| crystal | system | method | remark | log10 surface reaction rate constant (s⁻¹, from the adsorbed state, 300 °C) | log10 surface reaction rate constant (s⁻¹, from the adsorbed state, 400 °C) |
|---|---|---|---|---|---|
| low-cristobalite SiO2(101) carrying 4.9 single (Q³) SiOH groups per 100 Å² | reaction O-SiH2I* + N2O → O-SiHI(OH)* + N2 (oxidant's insertion; following O-H* + SiH2I2 → O-SiH2I* + HI; the grafted Si is bonded to one O of the surface), 1.63 nm² cell | transition-state theory on HSE06-D3(BJ)//r2SCAN+rVV10 | not checked against measurements | -4.8 | -2.2 |